{"compound": "fluorinated monoclinic ZrO2(-111), with 18.0 F per nm²", "system": "ligand transfer F* + AlCl(CH3)2 → CH3* + AlFCl(CH3), which hands CH3 to a top Zr atom (originally bonded to 5 F and 3 O; already with 1 CH3 in place of as many F), 1.33 nm² cell", "method": "r2SCAN+rVV10", "remark": "the starting surface has a lower form; the surface is metastable, as it has a lower form", "length of the newly formed C-Zr bond in the product [Å]": 2.67}